Calculated properties

GaScO3 (C2/m, no. 12), gap: HSE06, wavelength: 589, thickness: 500 by an independent-particle absorption spectrum (r²SCAN, shifted to HSE06's gap) -> computed offset of the absorption edge above Eg 0.07 eV, refractive index at a wavelength of 589 nm 1.92, birefringence at 589 nm 0.069
bismuth oxyfluoride (Pbcm, no. 57) by an independent-particle absorption spectrum (r²SCAN, shifted to HSE06's gap) -> computed offset of the absorption edge above Eg 0.64 eV, birefringence at 589 nm 0.101, refractive index at a wavelength of 589 nm 2.17 [measured: BiOF (zavaritskite, P4/nmm): refractive index = 2.213 (at 589 nm)]
Zn8Te7Se (F-43m) by an independent-particle absorption spectrum (r²SCAN, shifted to HSE06's gap) -> computed offset of the absorption edge above Eg 0.08 eV
Hg2CdTe2S (Cmc21) by an independent-particle absorption spectrum (r²SCAN, shifted to HSE06's gap) -> computed offset of the absorption edge above Eg 0.06 eV, birefringence at 589 nm 0.035, refractive index at a wavelength of 589 nm 3.12
Al2InN3 (Cmc2_1, no. 36) by an independent-particle absorption spectrum (r²SCAN, shifted to HSE06's gap) -> computed offset of the absorption edge above Eg 0.06 eV, birefringence at 589 nm 0.033, refractive index at a wavelength of 589 nm 2.21
HfZr2N4 (Pnma) by an independent-particle absorption spectrum (r²SCAN, shifted to HSE06's gap) -> computed offset of the absorption edge above Eg 0.33 eV, birefringence at 589 nm 0.193, refractive index at a wavelength of 589 nm 3.20
ZnHgCa2S4 (I-42m, no. 121) by an independent-particle absorption spectrum (r²SCAN+rVV10, shifted to HSE06's gap) -> computed offset of the absorption edge above Eg 0.16 eV, birefringence at 589 nm 0.091, refractive index at a wavelength of 589 nm 2.36
SrCaSi (Pnma) by an independent-particle absorption spectrum (r²SCAN, shifted to HSE06's gap) -> computed offset of the absorption edge above Eg 0.06 eV
Ta2Cr2O11 (R-3m, no. 166), gap: G0W0, wavelength: 193, thickness: 500 by an independent-particle absorption spectrum (r²SCAN, shifted to G0W0's gap) -> computed offset of the absorption edge above Eg 0.09 eV, refractive index at a wavelength of 193 nm 1.91, birefringence at 193 nm 0.107
FeCuPr2O6 (P2_1/c, no. 14), gap: HSE06, wavelength: 589, thickness: 30 by an independent-particle absorption spectrum (r²SCAN+U, shifted to HSE06's gap) (remark: 4f levels left out) -> computed offset of the absorption edge above Eg 0.43 eV, refractive index at a wavelength of 589 nm 3.31, birefringence at 589 nm 0.552
CrTbGeO5 (Pbam, no. 55), gap: own, wavelength: 589, thickness: 500 by r²SCAN+U (remark: 4f levels left out) -> computed offset of the absorption edge above Eg 0.27 eV, computed Kane parameter Ep for the transition across the lowest direct bandgap 0.00 eV, refractive index at a wavelength of 589 nm 2.14, birefringence at 589 nm 0.082
CaY2Ge4O12 (Cmme) by an independent-particle absorption spectrum (r²SCAN, shifted to HSE06's gap) -> computed offset of the absorption edge above Eg 0.18 eV, birefringence at 589 nm 0.019, refractive index at a wavelength of 589 nm 1.79
BaV3O8 (P21/m), gap: HSE06, wavelength: 365, thickness: 500 by an independent-particle absorption spectrum (r²SCAN+U, shifted to HSE06's gap) -> computed offset of the absorption edge above Eg 0.02 eV, refractive index at a wavelength of 365 nm 2.46, birefringence at 365 nm 0.063
CsTeSe3 (P21/c) by an independent-particle absorption spectrum (r²SCAN, shifted to HSE06's gap) -> computed offset of the absorption edge above Eg 0.41 eV, birefringence at 589 nm 1.051, refractive index at a wavelength of 589 nm 3.69
ZnMg2Te3 (Cc, no. 9) by an independent-particle absorption spectrum (r²SCAN, shifted to HSE06's gap) -> computed offset of the absorption edge above Eg 0.04 eV, birefringence at 589 nm 0.012, refractive index at a wavelength of 589 nm 2.59
Al2SbP (I-42d, no. 122), gap: own, wavelength: 589, thickness: 500 by DFT-r2SCAN -> computed offset of the absorption edge above Eg 1.03 eV, computed Kane parameter Ep for the transition across the lowest direct bandgap 0.00 eV, refractive index at a wavelength of 589 nm 3.23, birefringence at 589 nm 0.020
strontium aluminum tantalate (P4/mmm, no. 123), gap: own, wavelength: 589, thickness: 500 by DFT-r2SCAN -> computed offset of the absorption edge above Eg 2.31 eV, computed Kane parameter Ep for the transition across the lowest direct bandgap 0.00 eV, refractive index at a wavelength of 589 nm 1.95, birefringence at 589 nm 0.056
CrGaTeO6 (P4_2nm, no. 102), gap: HSE06, wavelength: 589, thickness: 500 by an independent-particle absorption spectrum (r²SCAN+U, shifted to HSE06's gap) -> computed offset of the absorption edge above Eg 0.70 eV, refractive index at a wavelength of 589 nm 2.07, birefringence at 589 nm 0.127
BaAl2O7B2 (R32, no. 155), gap: HSE06, wavelength: 420, thickness: 500 by an independent-particle absorption spectrum (r²SCAN, shifted to HSE06's gap) -> computed offset of the absorption edge above Eg 0.41 eV, refractive index at a wavelength of 420 nm 1.56, birefringence at 420 nm 0.043
BaBiO4B (Pnma, no. 62) by an independent-particle absorption spectrum (r²SCAN, shifted to HSE06's gap) -> computed offset of the absorption edge above Eg 0.29 eV, birefringence at 589 nm 0.113, refractive index at a wavelength of 589 nm 1.97
scandium dioxide (C2/m, no. 12) by an independent-particle absorption spectrum (r²SCAN, shifted to HSE06's gap) -> computed offset of the absorption edge above Eg 0.18 eV, birefringence at 589 nm 0.183, refractive index at a wavelength of 589 nm 2.05
AlInS2 (P3m1, no. 156) by an independent-particle absorption spectrum (r²SCAN, shifted to HSE06's gap) -> computed offset of the absorption edge above Eg 0.35 eV, birefringence at 589 nm 0.839, refractive index at a wavelength of 589 nm 3.38
wurtzite-derived Mg2PN3 by an independent-particle absorption spectrum (r²SCAN, shifted to HSE06's gap) -> computed offset of the absorption edge above Eg 0.90 eV, birefringence at 589 nm 0.016, refractive index at a wavelength of 589 nm 1.99
InZn2AgTe4 (I-4, no. 82) by an independent-particle absorption spectrum (r²SCAN, shifted to HSE06's gap) -> computed offset of the absorption edge above Eg 0.04 eV, birefringence at 589 nm 0.044, refractive index at a wavelength of 589 nm 3.21